Fe8Al2Si (space group C2/m), (100) surface, 5.0 Å film by DFT (LDA) → magnetic moment per atom 1.61 μ_B/atom